wurtzite AlN, Pt_{Al} center, charge +1, spin 1, about C3v symmetry, nucleus: N with 3 Al at 1.94 Å and 1 Pt at 2.03 Å, 2.03 Å from the atom with the most spin
functional: r2SCAN on HSE06 geometries
remark: in a test radical the isotropic part was over 25% off the all-electron value
¹⁴N isotropic hyperfine coupling constant: 1.36 MHz
axial part b of the ¹⁴N hyperfine interaction (A∥ = a_iso + 2b): -0.98 MHz